First-principles data

Al2O3 (R-3) by HSE06 hybrid DFT => calculated smallest direct gap 7.511 eV [experiment: Al2O3 (α (corundum), R-3c): band gap = 9.0 eV (approximate value)]